First-principles data

## Ag2 Ca3 N2 Rh2 Sr1 [#69]
vdW-DF2 results
E_form: -0.81 eV atom⁻¹

## Fe1 La1 Si3 [#107]
MS-PBEl results
E_form: -0.47 eV atom⁻¹